First-principles data

| crystal | symmetry | system | functional | remark | result |
|---|---|---|---|---|---|
| trigonal ordered MoSe0.25Te1.75 | P3m1 | Mo_Te^× (site 5 of 7), 36-atom cell | HSE06 | doubtful | total spin moment per cell 0.500 μB; largest local magnetic moment (spin contribution) 0.236 μB |
| monoclinic Ba2SrTi3O9 | Pm | N_O (site 1 of 9), 11.1% N | PBE | - | total spin moment per cell 1 μB |
| cubic boron monophosphide | - | Vac_P^×, 54-atom cell | rSCAN | - | total spin moment per cell 0.926 μB; largest local magnetic moment (spin contribution) 0.100 μB |
| ferroelectric lithium metatantalate | R3c | Vac_Li^×, 40-atom cell | PBEsol | - | total spin moment per cell 1 μB; largest local magnetic moment (spin contribution) 0.112 μB |
| monoclinic Y4AsO4Cl | P2/m | N_O (site 1 of 2), 25% N | PBE | doubtful: the moment doesn't fit the electron count, so bands are partly filled on this k-mesh | total spin moment per cell 0.666 μB; largest local magnetic moment (spin contribution) 0.223 μB |
| trigonal GaAl2PAs2 | P3m1 | Si_As (next to 4 Al), 1 in 8 | rSCAN | doubtful: the moment doesn't fit the electron count, so bands are partly filled on this k-mesh | total spin moment per cell 0.541 μB; largest local magnetic moment (spin contribution) 0.085 μB |
| KLiTe | P4/nmm | As substituting for Te, under -1% of biaxial strain in the (001) plane, 1 in 8 | r²SCAN | - | total spin moment per cell 1 μB; largest local magnetic moment (spin contribution) 0.296 μB |
| tetradymite-type Sb2SeTe2 | R-3m | Ti substituting for Sb, 12.5% Ti | PBE+D3(BJ) | - | total spin moment per cell 0.922 μB; largest local magnetic moment (spin contribution) 0.680 μB |
| orthorhombic ordered InP0.75As0.25 | Amm2 | In_P^× (site 2 of 2), 32-atom cell | r²SCAN+rVV10 | doubtful: the moment doesn't fit the electron count, so bands are partly filled on this k-mesh | total spin moment per cell 0.763 μB; largest local magnetic moment (spin contribution) 0.109 μB |
| 3C-carborundum | - | Vac_C^×, 32-atom cell | PBEsol | doubtful: the cell isn't fully relaxed | total spin moment per cell 1.506 μB; largest local magnetic moment (spin contribution) 0.089 μB |
| orthorhombic ordered W0.25Mo0.75S2 | Pmm2 | Vac_Mo^× (site 3 of 3), 24-atom cell | PBE+D3(BJ) | doubtful: the moment doesn't fit the electron count, so bands are partly filled on this k-mesh | total spin moment per cell 1.811 μB; largest local magnetic moment (spin contribution) 0.245 μB |
| MnAl2O4 spinel | Fd-3m | neutral Al vacancy, 28-atom cell | HSE06 | doubtful | total spin moment per cell 0.000 μB; largest local magnetic moment (spin contribution) 4.183 μB |